According to DFT-PBEsol, tetragonal ZnTl2 [I4/mcm, tetragonal] (using the ZnIn2 cell parameters) (remark: without LO-TO splitting) has a top optical phonon of 157 cm⁻¹.